Computed values

crystal; case; theory; solute-to-nearest-Ni distance for the Cu solute [Å]; solute-to-nearest-Al distance for the Cu solute [Å]; QTAIM charge of the Cu solute [e]; volume of the Voronoi polyhedron around the Cu solute [Å³]
Cu substituting for Al at the Σ3 (111)[1-10] symmetric tilt grain boundary in CsCl-type NiAl; most stable site, one solute atom per 0.57 nm²; r²SCAN; 2.37; 2.75; -0.13; 11.7